Calculated properties

low quartz (silica), S_O-C_Si, in its lowest form at each charge by DD-r²SCAN (remark: not checked against measurements) → defect relaxation volume for q = 0 -8.2 Å3, slope of the defect formation energy versus biaxial strain in the (001) plane (tensile positive) for charge state 0 25 meV/%, rate of change of the formation energy with uniaxial-stress tensile strain along [100], q = 0, lowest value over orientations -15 meV/%, strain derivative of the defect formation energy for uniaxial stress along [100] (tensile strain positive), charge state 0, maximum over defect orientations 61 meV/%